Calculations on HBr adsorbed on H-terminated Si(110), with one H on each top Si atom (molecular adsorption, coverage 0.80 nm⁻²) with r²SCAN+rVV10 yield a slab deformation energy of 0.00 eV, a molecular deformation energy on adsorption of 0.00 eV, a ΔE_int of the deformed adsorbate and slab of -0.15 eV, a dispersion component of the adsorption energy from the nonlocal correlation functional of -0.09 eV, an adsorption ΔZPE of 0.02 eV and a highest normal-mode wavenumber of the adsorbate in the harmonic approximation of 2500 cm^-1.

Calculations on bis(N,N'-diisopropylacetamidinato)manganese adsorbed on α-cristobalite SiO2(101) with 4.9 single silanols per nm² (coverage 0.61 per nm², intact) with r²SCAN+rVV10 (remark: at best metastable, as a reacted form is lower in r2SCAN+rVV10) yield a slab deformation energy of 0.29 eV, a molecular deformation energy on adsorption of 0.15 eV, a ΔE_int of the deformed adsorbate and slab of -1.59 eV and a dispersion component of the adsorption energy from the nonlocal correlation functional of -0.66 eV.

With r²SCAN+rVV10, we obtain for SrCp2 adsorbed on hydroxylated α-Al2O3(0001), with 15.3 bridging OH per nm² (molecular adsorption, coverage 0.73 nm⁻²) a slab deformation energy of 0.31 eV, a molecular deformation energy on adsorption of 0.32 eV, a ΔE_int of the deformed adsorbate and slab of -2.45 eV and a dispersion component of the adsorption energy from the nonlocal correlation functional of -0.58 eV.

With r²SCAN+rVV10, we obtain for H₂O adsorbed on fluorinated monoclinic HfO₂(001) with 7.6 bridging F per nm² (molecular adsorption, coverage 0.95 nm⁻²) (remark: one of several forms of this termination; the surface is metastable, as it has a lower form) a slab deformation energy of 0.27 eV, a molecular deformation energy on adsorption of 0.04 eV, a ΔE_int of the deformed adsorbate and slab of -1.67 eV, a dispersion component of the adsorption energy from the nonlocal correlation functional of -0.15 eV, an adsorption ΔZPE of 0.12 eV and a highest normal-mode wavenumber of the adsorbate in the harmonic approximation of 3812 cm^-1.